Calculated properties

Q: What does rev-vdW-DF2 give for Zr in place of one W atom 1.2 Å below the Si-terminated tetragonal WSi2(112) surface?
A: The vertical position of Zr above the clean surface's outermost atoms is -0.87 angstrom, the off-site displacement of Zr is 0.34 angstrom, the distance from the zirconium atom to its nearest silicon neighbor is 2.66 angstrom, the atoms-in-molecules (AIM) charge of zirconium is 1.21 e and the largest host-lattice atomic displacement u_max is 0.31 angstrom.

Q: What does rev-vdW-DF2 give for substitutional Zr at a top-layer Si site of the Si-terminated Mo3Si(110) surface?
A: The vertical position of Zr above the clean surface's outermost atoms is 0.44 angstrom, the off-site displacement of Zr is 0.45 angstrom, the distance from the zirconium atom to its nearest molybdenum neighbor is 2.78 angstrom, the atoms-in-molecules (AIM) charge of zirconium is 0.83 e and the largest host-lattice atomic displacement u_max is 0.09 angstrom.